{"formula": "Cmcm ScGe2(010) on C2/c VS4(11-1)", "xc": "r²SCAN+rVV10", "remark": "this method failed a lab check: work of separation", "work of separation per unit area [J m⁻²]": 1.60}
{"formula": "film of Pnma CoB (110) on P6_3/mmc Ti3Al (0001)", "xc": "r²SCAN+rVV10", "work of separation per unit area [J m⁻²]": 5.16, "shortest distance across the interface [Å]": 2.16, "contact potential [eV]": 0.95}